First-principles data

With HSE06, we obtain for GaZr2NbO8 in I-42m a theoretical minimum vertical gap between the valence and conduction bands of 4.55 eV. Calculations on NbTeS4 in Cmc21 with vdW-DF3-opt2 yield a D_calc of 4.21 g/cm^3, a formation energy with respect to competing phases of 89 meV atom⁻¹ and a density of states at the Fermi level of 0.25 per eV per atom.